DFT results

Within SevenNet-l3i5 (machine-learned potential), NbPt₄ in No. 87 is found to have a single-crystal elastic constant C44 of 73.24 GPa, a Poisson's ratio (Hill) of 0.387, a longitudinal sound velocity vl (polycrystalline) of 4.253 km/s, a transverse elastic wave velocity in the polycrystal of 1.824 km/s and a Debye temperature (elastic) of 243.8 K. rock-salt NTh in No. 225 was studied in PBEsol, where its single-crystal elastic constant C44 equals 71.60 GPa, its Poisson's ratio (Hill) equals 0.297, its longitudinal sound velocity vl (polycrystalline) equals 5.092 km/s, its transverse elastic wave velocity in the polycrystal equals 2.738 km/s and its Debye temperature (elastic) equals 355.0 K. Measurements on NTh (Fm-3m) find a Debye temperature of 284 K (calorimetric).